Calculated properties

r²SCAN-D4//PBE0-D3(BJ) gives the gas-phase reaction SiMe3(nBu) → SiHMe3 + C4H8 (C4H8: 1-butene) (remark: not checked against measurements) a reaction enthalpy at 298 K of 121.6 kJ mol⁻¹.

PW6B95-D3(BJ)//ωB97X-D3(BJ) gives the gas-phase silylation MoH2Cp2 + Si2H6 → MoH(SiH3)Cp2 + SiH4 (remark: not checked against measurements) an enthalpy of reaction at 298 K of -44.3 kJ mol⁻¹.

ωB97M-V//ωB97X-D3(BJ) gives the gas-phase abstraction Pt(MeCp)(CH3)3 + H → Pt(MeCp)(CH2)(CH3)2 + H2 (remark: this method missed its lab check on transition metals' reaction enthalpies) an enthalpy of reaction at 298 K of -13.8 kJ mol⁻¹, a Gibbs free energy of the products relative to the reactants at 100 °C and 1 bar of -21.9 kJ mol⁻¹, a Gibbs free energy of the products relative to the reactants at 200 °C and 1 bar of -24.6 kJ mol⁻¹, a Gibbs free energy of the products relative to the reactants at 300 °C and 1 bar of -27.4 kJ mol⁻¹ and a Gibbs free energy of the products relative to the reactants at 400 °C and 1 bar of -30.4 kJ mol⁻¹.

ωB97M(2)//PBE0-D3(BJ) gives the gas-phase reaction RuCpEt(CO)2 + HF → RuCpF(CO)2 + C2H6 (remark: not checked against measurements) a reaction enthalpy at 298 K of -5.2 kJ mol⁻¹.